Formula & Space group & System & Method & Cleavage energy E$_{cl}$ [J m-2] \\
\hline
VMo$_{2}$TiTe$_{8}$ & Pm, monoclinic & ultrathin sheet, 1L & DFT (LDA) & 0.38 \\